Calculated properties

Within GGA-PBE, ordered RuGe$_{0.5}$Si$_{0.5}$ [P4/mmm] is found to have a mean atomic volume of 13.4 Å³/atom.